First-principles data

HfZrO4 (Pc), Y on Hf's site next to interstitial H, polar orthorhombic phase, Hf and Zr in alternate (001) planes, charge -1, spin 1/2, about C1 symmetry, nucleus: Zr with 7 O at 2.10 to 2.30 Å and 1 H at 2.57 Å, with the most spin by hybrid DFT (HSE06) (remark: hardly checked against measurements for such a metal; this charge is never the stable one; much of the isotropic part may be the PAW potential's error; the isotropic part is numerically unsure by about 3 MHz; the orbital term is left out, and may be large; the isotropic part lacks core polarization) → principal ⁹¹Zr hyperfine value (smallest in size) -2.80 MHz, principal ⁹¹Zr hyperfine value (middle in size) 48.2 MHz, principal ⁹¹Zr hyperfine value (largest in size) 49.1 MHz
m-ZrO₂, complex formed by a fluorine interstitial and substitutional fluorine on the oxygen site (Fᵢ–F_O), charge +1, spin 1/2, on the O site with 3 Zr at a mean 2.09 Å, about C1 symmetry, nucleus: Zr with 7 O at 2.06 to 2.32 Å and 1 F at 2.18 Å, 2.24 Å from the atom with the most spin by hybrid DFT (HSE06) (remark: the isotropic part is numerically unsure by about 3 MHz; the isotropic part lacks core polarization) → principal ⁹¹Zr hyperfine value (smallest in size) 0.50 MHz, principal ⁹¹Zr hyperfine value (middle in size) 4.00 MHz, principal ⁹¹Zr hyperfine value (largest in size) 4.60 MHz